DFT results

formula & symmetry & case & method & remark & hole mass (harmonic mean over directions) [m_e] \\
\hline
monoclinic Ga$_2$TiO$_5$ & #15 & +1.6% uniaxial strain along [010], other dimensions held & DFT-PBE & doubtful & 1.070 \\